Simulation summary

## NdO2 (space group C2/m, no. 12), (010) facet, 6.0 Å film
r2SCAN results
surface formation energy: 1.00 J m-2

## Cu6Zn (space group R-3), (10-11) surface, 8.5 Å film
r2SCAN results
surface formation energy: 1.87 J m-2

## MgZn3S4 (space group Cm, no. 8), (010) facet, 5.8 Å film
r2SCAN+D3(BJ) results
remark: doubtful: it includes the strain energy of another functional's geometry
surface formation energy: 0.69 J m-2

## BeSnSb2 (space group I-42d, no. 122), (110) facet, 10.7 Å film
PBEsol results
surface formation energy: 0.72 J m-2